DFT results

| formula | space group | case | theory | distance from the O atom to its nearest neighbour, Sb (charge 0) [Å] | displacement of the O atom from the lattice site (charge 0) [Å] |
|---|---|---|---|---|---|
| monoclinic BiSbTe3 | No. 10 | O substituting for Te (O_Te), ordered alloy, 2n site with mixed 1 Sb / 2 Bi coordination, mean neighbour distance 3.04 Å | r2SCAN+rVV10 | 2.05 | 1.19 |